crystal, system, functional, remark, result
amorphous InGaZnO4 cooled from the melt at 3 K/ps, metal with a share of the trapped electrons at an O vacancy holding one H (charge -1; with two electrons trapped on metals), HSE06 on r²SCAN geometries, "such values missed their lab check, which had only other elements; a learned potential made the glass; some sites may ionize in a larger cell; some sites include a lasting rearrangement of the glass; most sites are probably less stable than at charge +1", 16-site mean of the magnitude of C_Q = eQV_zz/h for In-115 where the atom in question is In 259 MHz; smallest ¹¹⁵In NMR quadrupolar coupling magnitude C_Q among 16 sites where the atom in question is indium 125 MHz; largest ¹¹⁵In NMR quadrupolar coupling magnitude C_Q among 16 sites where the atom in question is indium 425 MHz; spread (1 s.d.) in the absolute value of the nuclear quadrupole coupling constant C_Q of ¹¹⁵In among 16 sites where the atom is indium 102 MHz; mean abs(C_Q) of ¹¹⁵In bonded to 3 O (4 sites) 358 MHz; mean abs(C_Q) of ¹¹⁵In bonded to 4 O (4 sites) 217 MHz
Al at the Σ3 (112)[1-10] symmetric tilt grain boundary in fcc Ir, one solute atom per 0.72 nm², DFT-r2SCAN, only its sign was checked against measurements, "Rice-Wang change in work of separation per solute atom, solute left in its as-cleaved position (negative if embrittling) -0.43 eV; solute-induced change in work of separation, without solute migration to a more stable surface site -0.10 J m-2"
wurtzite Al0.67Sc0.33N doped with 16.7% Ga on the cation sites, "Al24Sc16Ga8N48 SQS (one configuration), (0001) film strained biaxially by 0%, homogeneous +P to -P or reverse switching through the layered hexagonal structure", DFT (LDA), not checked against measurements, ferroelectric switching energy barrier 226.5 meV per formula unit; E_reversed − E_initial (dopants fixed in place) 2.1 meV per formula unit
non-crystalline In–Ga–Zn oxide with [In]:[Ga]:[Zn] = 5:1:3, "O atom (bonded to 1 Ga and 2 Zn at 1.82 to 2.00 Å), non-defective cell, melt-quench realization 4", DFT-r2SCAN, such values missed their lab check; a learned potential made the glass, ¹⁷O C_Q 4.46 MHz; η (EFG) 0.76